| Formula | Case | Functional | Remark | Quadrupole coupling eQVzz/h of ⁶⁹Ga [MHz] | Net spin on the atom (in its Voronoi cell) [electrons] |
|---|---|---|---|---|---|
| GaN | Zn substitutional on Ga neighboring a N-site vacancy, charge +1, spin 1/2, about Cs symmetry, nucleus: Ga with 4 N at 1.93 to 1.98 Å, 3.08 Å from the atom with the most spin, mean of 2 alike | DD-PBE0 on HSE06 geometries | this charge is never the stable one | 11.1 | 0.005 |